Simulation summary

[r²SCAN] rhombohedral KHoS2(11-20) slab (space group R-3m), 4.0 Å thick layer (remark: not the ground state): ionization potential = 5.44 eV
[GGA-PBEsol] Rh2Pd3 (space group R-3m): B0 = 236 GPa
[r²SCAN] monoclinic Zr2CoGa(010) slab (space group P21/m), 5.6 Å thick layer: avg. NN distance rNN = 2.513 Å, film thickness measured between the outermost atomic centers = 4.153 Å, shortest interatomic distance = 2.423 Å
[mBEEF] Ga4AlN2As3 (space group Cm): electronic density of states near the Fermi level (within about 0.4 eV) = 0.089 states/eV per atom